Simulation summary

With r2SCAN ΔSCF on r2SCAN+rVV10 geometries, we obtain for a surface Zr atom (bonded to 6 O, and to Cl of the adsorbate; 1.6 Å below the adsorbate-free surface's top heavy atom) beside the adsorbed product of the step O-H* + O-HfCl3* → (O)2HfCl2* + HCl (earlier: HfCl4 binds at O-H and loses Cl as HCl) on hydroxylated monoclinic ZrO2(-111), with 4.5 bridging OH per nm² (coverage 0.75 per nm²) (remark: its lab check passed, but had no case like this; the product may have lower forms; less sure for a transition metal in a compound) a binding energy offset of the zirconium 3d5/2 photoemission peak from the substrate's own peak of -0.27 eV, an initial-state component of the Zr 3d5/2 binding energy shift with respect to the substrate line of -0.35 eV and a ΔBE_final(Zr 3d5/2) vs. substrate peak of 0.08 eV.